Computed values

DFT (r2SCAN) run on amorphous InGaZnO4, Zn atom (bonded to 5 O; 2.93 Å from the defect) at an O vacancy (charge 0; the missing O was bonded to 1 In and 2 Ga; nearest metals Ga at 1.6 Å, Ga at 1.8 Å, In at 2.3 Å, Zn at 2.9 Å and Zn at 3.0 Å) (remark: such values missed their lab check; a learned potential made the glass) finished: nuclear quadrupole coupling constant C_Q of ⁶⁷Zn = -15.0 MHz, quadrupolar asymmetry parameter ηQ = 0.32